First-principles data

## Si(100)-2×1 slab with the dangling bond of every dimer atom saturated by one H, reaction Si-H* + AlMe2Cl → Si-AlMeCl* + CH4 (ligand exchange on a hydrogen-ended surface), lateral cell size 1.18 nm²
r2SCAN+rVV10 results
remark: its k-points omit Γ, so the gap may be too wide
vacuum-referenced LUMO level of the slab after the step and desorption of any gaseous product: -3.49 eV